formula & space group & case & functional & mean atomic volume [Å3/atom] \\
\hline
HfS$_{3}$ (hafnium trisulfide) & Cmcm & - & PET-MAD-S 1.6+D3(BJ) (machine-learned potential) & 20.7 \\
Pt$_{3}$Ni$_{2}$CuAl$_{6}$ & Cmmm & (001) plane strained biaxially by -2.25% & r²SCAN & 13.3 \\